DFT results

Task: estimate the DFT-PBEsol result for Zn$_3$Se$_2$Te (Imm2) (+1.5% equibiaxial strain in (001)).
Answer: strain energy 2.422 meV/atom and average of the two in-plane principal stresses (tension taken as positive) 1.057 GPa

Q: What does DFT-HSE06 give for MgPd5 (Cmmm) (+1.2% biaxial strain in the (001) plane)?
A: The wavenumber of the lowest-lying optical phonon at the Brillouin zone centre (negative if imaginary) is 112.7 cm-1.

Q: What does r2SCANh give for rhombohedral perovskite potassium metaniobate (+1.5% shear, axes [11$\bar{2}$0] and [1$\bar{1}$00])?
A: The calculated direct band gap is 4.442 eV, the strain energy is 0.700 meV/atom and the τ$_{shear}$ is 1.151 GPa.

Task: estimate the DFT (LDA) result for Ba6InGaO10 (I-42m) (-1.5% biaxial strain in the (001) plane).
Answer: D(E) averaged from about 0.4 eV below to about 0.4 eV above E$_F$ 1.060 states/eV per atom

Q: What does DFT-PBEsol give for K$_2$HfCl$_4$Br$_2$ (I4/m) (in the Rb$_2$HfCl$_4$Br$_2$ lattice) (remark: without LO-TO splitting)?
A: The highest-frequency Γ mode without LO–TO splitting is 305 cm-1.

Q: What does DFT (LDA) give for Zr$_4$P$_2$Se$_3$S (Pm)?
A: The cell volume per atom is 21 A^3/atom.

Task: estimate the DFT (LDA) result for VNbC (R3m).
Answer: calculated band gap 0.0 eV

Q: What does DFT (LDA) give for CsLiZnSe$_2$ (I$\bar{4}$m2) (remark: without LO-TO splitting)?
A: The highest-frequency Γ mode without LO–TO splitting is 386 cm-1.

Q: What does DFT-r2SCAN give for InGaAsBi (P$\bar{4}$m2) (in the InGaAsSb lattice)?
A: The average nearest-neighbor distance is 2.595 Å and the average Bi-site bond length (4 nearest neighbors) is 2.742 Å.

Q: What does Stillinger-Weber (force field) give for Cd$_4$ZnSTe$_4$ (R3m) (-1% equibiaxial strain in (11$\bar{2}$0))?
A: The cell volume per atom is 30 A^3/atom.

Q: What does PET-OMat-S (machine-learned potential) give for Nb$_3$Co$_2$In$_3$ (P$\bar{6}$2m)?
A: The cell volume per atom is 17 A^3/atom.

Q: What does BLYP give for rhombohedral LaNiO$_3$?
A: The total magnetic moment per atom is 0.1 Bohr magnetons per atom.